Simulation summary

Compound, Case, Theory, Remark, "log10 of the reactive sticking coefficient at 300 °C, neglecting site blocking by the layer"
the reaction CH3OH* → CH2OH* + H* on Mo(321) precovered with 1.2 PhEt per nm², "1.67 nm² cell, PhEt: ethylbenzene", harmonic transition-state theory on optB88-vdW//rev-vdW-DF2, the same calculation in rev-vdW-DF2 missed its lab check on clean surfaces' barriers; any barrier to entering the layer is left out, -1.1